orthorhombic AgCu2Al [No. 44] (-0.8% uniaxial strain parallel to [001]) was studied in GGA-PBEsol, where its longest distance from Ag to its first shell of neighbours equals 2.811 Å and its mean transverse strain equals 0.323 %.
Within GGA-PBE, monoclinic Na3Ag2Cl5 [No. 12] (+0.75% uniaxial strain parallel to [001]) is found to have a longest distance from Ag to its first shell of neighbours of 2.818 Å and a mean transverse strain of -0.261 %.
AuAg2In2 [Aea2] (at 2 GPa) was studied in r2SCAN meta-GGA, where its longest distance from Ag to its first shell of neighbours equals 3.157 Å and its change in volume equals -2.618 %.
orthorhombic AgAu2 [No. 63] (+1% (001) biaxial strain) was studied in GGA-PBE, where its longest distance from Ag to its first shell of neighbours equals 2.956 Å and its strain normal to the (001) plane equals -1.535 %.
KAg3Se2 [C2/m] (+3% biaxial strain in the (010) plane) was studied in r2SCAN meta-GGA, where its longest distance from Ag to its first shell of neighbours equals 3.190 Å and its strain normal to the (010) plane equals -2.004 %.
Ag5CuSn2 [Pm] (+2.4% biaxial strain in the (001) plane) was studied in r2SCAN meta-GGA, where its longest distance from Ag to its first shell of neighbours equals 3.096 Å and its strain normal to the (001) plane equals -3.037 %.
Within GGA-PBEsol, orthorhombic Pt2AgCu5 [No. 65] (+0.75% (010) biaxial strain) is found to have a longest distance from Ag to its first shell of neighbours of 2.745 Å and a strain normal to the (010) plane of -1.064 %.
orthorhombic AgCu3In2 [No. 38] (+2.4% (001) biaxial strain) was studied in GGA-PBEsol, where its longest distance from Ag to its first shell of neighbours equals 3.325 Å and its strain normal to the (001) plane equals -2.688 %.
orthorhombic Cu2AuAg [No. 25] (-1% (001) biaxial strain) was studied in GGA-PBEsol, where its longest distance from Ag to its first shell of neighbours equals 2.792 Å and its strain normal to the (001) plane equals 1.113 %.
orthorhombic PdAg2 [No. 71] was studied in GGA-PBE, where its longest distance from Ag to its first shell of neighbours equals 2.904 Å.
orthorhombic AuAgSn8 [No. 21] was studied in GGA-PBEsol, where its longest distance from Ag to its first shell of neighbours equals 2.898 Å.
Within GGA-PBEsol, AgBiO2 [C2/m] (+2.4% uniaxial strain along [001]) is found to have a longest distance from Ag to its first shell of neighbours of 2.041 Å and a mean transverse strain of -0.567 %.
Within GGA-PBEsol, orthorhombic NiAg2Al5 [No. 25] (+2.4% (001) biaxial strain) is found to have a longest distance from Ag to its first shell of neighbours of 3.060 Å and a strain normal to the (001) plane of -2.084 %.
Ag9InSnBi [Amm2] (+1.5% uniaxial strain along [100]) was studied in GGA-PBEsol, where its longest distance from Ag to its first shell of neighbours equals 3.091 Å and its mean transverse strain equals -0.592 %.
Within r2SCAN meta-GGA, orthorhombic AuAg2Bi2 [No. 64] is found to have a longest distance from Ag to its first shell of neighbours of 3.025 Å.
Within GGA-PBE, Ag2CuSn [Pmm2] (at 20 GPa) is found to have a longest distance from Ag to its first shell of neighbours of 2.876 Å and a change in volume of -14.19 %.
monoclinic CoAgAlAs [No. 6] (-0.75% (001) biaxial strain) was studied in GGA-PBE, where its longest distance from Ag to its first shell of neighbours equals 3.081 Å and its strain normal to the (001) plane equals 0.837 %.
Within GGA-PBE, orthorhombic AgInAsCl [No. 24] (+2% (001) biaxial strain) is found to have a longest distance from Ag to its first shell of neighbours of 2.549 Å and a strain normal to the (001) plane of -2.038 %.
Within GGA-PBEsol, monoclinic Ag2AsO3F [No. 15] (-1.5% uniaxial strain parallel to [100]) is found to have a longest distance from Ag to its first shell of neighbours of 2.733 Å and a mean transverse strain of 0.904 %.
orthorhombic Au7Ag [No. 47] (+0.75% uniaxial strain parallel to [001]) was studied in GGA-PBEsol, where its longest distance from Ag to its first shell of neighbours equals 2.885 Å.
monoclinic AgPt3Au2 [No. 5] (+1.6% (001) biaxial strain) was studied in r2SCAN meta-GGA, where its longest distance from Ag to its first shell of neighbours equals 2.968 Å and its strain normal to the (001) plane equals -1.714 %.
ε-Ag3Sn [No. 59] was studied in GGA-PBE, where its longest distance from Ag to its first shell of neighbours equals 3.066 Å.
orthorhombic AgCuAl2 [No. 25] (+3% uniaxial strain parallel to [001]) was studied in r2SCAN meta-GGA, where its longest distance from Ag to its first shell of neighbours equals 2.928 Å and its mean transverse strain equals -0.910 %.
Within r2SCAN meta-GGA, orthorhombic AuAg12In3 [No. 47] (+0.8% uniaxial strain parallel to [010]) is found to have a longest distance from Ag to its first shell of neighbours of 3.023 Å and a mean transverse strain of -0.277 %.
orthorhombic Ag6ZnSn [No. 25] was studied in r2SCAN meta-GGA, where its longest distance from Ag to its first shell of neighbours equals 3.076 Å.
Within GGA-PBEsol, orthorhombic AgCu2Sn [No. 25] (-0.75% uniaxial strain parallel to [001]) is found to have a longest distance from Ag to its first shell of neighbours of 2.997 Å and a mean transverse strain of 0.275 %.
Within GGA-PBEsol, orthorhombic AgCuO4 [No. 38] (external pressure of 2.5 GPa) is found to have a longest distance from Ag to its first shell of neighbours of 2.213 Å and a change in volume of -3.335 %.
rhombohedral AgCrSeTe [No. 160] (external pressure of 4 GPa) was studied in GGA-PBEsol (remark: doubtful), where its longest distance from Ag to its first shell of neighbours equals 2.782 Å.
AgPd2AuIn2 [P3m1] (+1.6% biaxial strain in the (11-20) plane) was studied in GGA-PBEsol (remark: doubtful), where its longest distance from Ag to its first shell of neighbours equals 3.440 Å.
AgNS2 [Imm2] (at 8 GPa) was studied in r2SCAN+D3(BJ), where its longest distance from Ag to its first shell of neighbours equals 2.114 Å and its change in volume equals -15.58 %.
Within GGA-PBEsol, orthorhombic Ag3Cu3SnSb [No. 25] (+1% (001) biaxial strain) is found to have a longest distance from Ag to its first shell of neighbours of 3.030 Å and a strain normal to the (001) plane of -1.299 %.
monoclinic TaW3Ag [No. 8] (external pressure of 5 GPa) was studied in r2SCAN meta-GGA, where its longest distance from Ag to its first shell of neighbours equals 3.212 Å and its change in volume equals -1.947 %.